crystal	space group	system	method	remark	result
Zr	P63/mmc	Cr on Zr's site at the prismatic ⟨a⟩ edge dislocation, Burgers vector 1/3⟨11-20⟩, line along [0001], glide plane (1-100), one defect per 10.2 Å of line	DFT-PBEsol	-	shortest bond length of Cr at the dislocation core 2.53 Å; Loewdin partial charge of the chromium atom at the dislocation core 0.26 e; distance from the dislocation core center to the most stable site 1.8 Å; ΔV/V (Voronoi) of its most favorable site in the clean core -4.2 %
GaAs	F-43m	Cr on Ga's site at the perfect screw dislocation, Burgers vector 1/2⟨110⟩, line along ⟨110⟩, core structure: glide set, reconstructed with a double period, one defect per 16.0 Å of line	DFT-r2SCAN	-	shortest interatomic distance from Cr in the bulk crystal (charge state -1) 2.46 Å; Löwdin charge of Cr in the bulk, charge state -1 0.86 e; Hirshfeld magnetic moment of Cr in the bulk in charge state -1 3.57 Bohr magnetons
an extra Cr atom in amorphous Si3N4	-	charge 0, mean over cells' lowest sites	DFT-r2SCAN	this method missed its lab check; a learned potential made the glass; the guest binds to a flaw of the glass in some cells	d_min(Cr–X), X = any neighbouring atom 1.99 Å
Ta	Im-3m	Cr on Ta's site at the 1/2⟨111⟩ edge dislocation, Burgers vector 1/2⟨111⟩, line along ⟨112⟩, glide plane (110), one defect per 8.0 Å of line	DFT-PBEsol	-	shortest bond length of Cr at the dislocation core 2.42 Å; Loewdin partial charge of the chromium atom at the dislocation core 0.33 e; distance from the dislocation core center to the most stable site 1.2 Å; ΔV/V (Voronoi) of its most favorable site in the clean core -3.2 %